DFT results

- a-Si–Sr–O–N (31.6 at.% Si, 3.5 at.% Sr, 61 at.% O and 3.9 at.% N): r²SCAN+rVV10 (remark: a learned potential made the glass) dens. 2.617 g/cm³, Young's modulus of elasticity 78.1 GPa, average cation coordination 4.25, mean bond length ⟨d⟩ 1.779 angstrom, ΔE<sub>form</sub> -2.88 eV atom⁻¹